DFT results

Ni2PtF8 (space group C2/m), (100) surface, 9.2 Å film
functional: r²SCAN
remark: not the ground state
EA: 5.59 eV